Calculated properties

According to r2SCAN+rVV10, a C atom (bonded to 3 F and C; C-F 1.33 to 1.35 Å, C-C 1.55 Å) of intact adsorbed hexafluoroacetylacetone (enol) on beta-Ga2O3 (010) (clean surface) (surface concentration Γ = 0.73 nm⁻²) (remark: the surface is metastable, as it has a lower form; at best metastable, as a reacted form is lower; a bond of the surface opens) has a height above the adsorbate-free surface's top heavy atom of 2.5 Å.
At the r2SCAN+rVV10 level, an O atom (in C5O5W; bonded to C; O-C 1.16 Å; one of 4 alike) of the adsorbed product of the step W(CO)6 → W(CO)5* + CO* on pristine Pt(111) (surface concentration Γ = 0.94 nm⁻²) (remark: the program warned about the relaxation's electronic state; the product may have lower forms) shows a height above the adsorbate-free surface's top heavy atom of 3.1 Å.